Within GGA-PBEsol, the (100) surface of U2Fe2Sn (P4/mbm) (3.6 Å film) (remark: doubtful) is found to have an average DOS within approximately ±0.2 eV of the Fermi level of 2.224 states/eV per atom and a spin polarization P close to the Fermi level of 62.53 %.
Within r²SCAN, a RhIrGe4(0 1 0) slab (I41/amd, tetragonal) (8.3 Å thick film) is found to have an average DOS within approximately ±0.2 eV of the Fermi level of 0.480 states/eV per atom.
Within HSE06, a Zn5Hf4Ca(1 1 0) slab (P4/mmm, tetragonal) (9.4 Å thick film) is found to have an average DOS within approximately ±0.2 eV of the Fermi level of 0.484 states/eV per atom.
Al2GaN2P (P3m1, trigonal) was studied in LDA, where its average DOS within approximately ±0.2 eV of the Fermi level equals 0.089 states/eV per atom.
a Cu2BaSi(1 0 0) slab (Pmmn, orthorhombic) (6.2 Å thick film) was studied in r2SCAN+SOC, where its average DOS within approximately ±0.2 eV of the Fermi level equals 0.433 states/eV per atom.
Within r²SCAN, an Al3CuY3Ge2(10-10) slab (P-62m, hexagonal) (18.1 Å thick film) is found to have an average DOS within approximately ±0.2 eV of the Fermi level of 0.383 states/eV per atom.
Within HSE06, a CoNb2(1 0 1) slab (I4/mcm, tetragonal) (5.7 Å thick film) is found to have an average DOS within approximately ±0.2 eV of the Fermi level of 0.855 states/eV per atom.
Within GGA-PBEsol, a (0001) slab of FeMn3 (thickness ≈ 12 Å, indexed as {0001} in the underlying hexagonal cell, Sn substituted for the outermost Fe) is found to have an average DOS within approximately ±0.2 eV of the Fermi level of 1.185 states/eV per atom.
a Ni2PtW(1 0 0) slab (I-4m2, tetragonal) (7.3 Å thick film) was studied in r²SCAN, where its average DOS within approximately ±0.2 eV of the Fermi level equals 0.712 states/eV per atom.
Within r²SCAN, Al2Ta3ZrC2 (P3m1, trigonal) is found to have an average DOS within approximately ±0.2 eV of the Fermi level of 0.323 states/eV per atom.
Within r2SCAN+rVV10, a NiPtBa6(10-10) slab (P-31c, trigonal) (13.2 Å thick film) is found to have an average DOS within approximately ±0.2 eV of the Fermi level of 0.828 states/eV per atom.
The (110) surface of NbNi2Sn (Fm-3m) (13.0 Å film) was studied in GGA-PBEsol, where its average DOS within approximately ±0.2 eV of the Fermi level equals 0.586 states/eV per atom.